Calculated properties

Task: estimate the one-shot HSE06 on r²SCAN+rVV10 orbitals and geometries result for a slab model of the monoclinic HfO2 (-111) surface (P21/c, free-standing, 2 cation layers) (in-plane lattice relaxed, with areas as cut, bare) (remark: not checked against measurements; the k-mesh can miss a band edge).
Answer: average bulk-based EA of the two surfaces 2.22 eV

Task: estimate the r²SCAN+rVV10 result for an unsupported 12-cation-layer (010) slab cleaved from ferroelectric o-Hf0.5Zr0.5O2 (Pca21) (polar axis c, Hf and Zr in alternate planes, bare) (remark: not checked against measurements; the k-mesh can miss a band edge).
Answer: average bulk-based EA of the two surfaces 3.05 eV